Calculated properties

a single Mo adatom on Co(0001) with Ga in a quarter of its top layer
functional: RPBE
remark: the same calculation in r2SCAN+rVV10 missed its lab check on metal adatoms; the added element's arrangement is assumed
E_ad, free-atom reference (negative for exothermic adsorption): -3.218 eV

substitutional nitrogen impurity (N_O) in amorphous In-Ga-Zn-O of composition In:Ga:Zn = 2:2:1, at an O site with original bond lengths of 1.82 and 1.86 Å (Ga–O) and 1.95 Å (Zn–O)
functional: HSE06
remark: a learned potential made the glass; not checked against measurements, and a related check on crystals missed; the RPA puts such levels lower in energy; one site in one model
(+/−) defect level below the bottom of the conduction band: 0.53 eV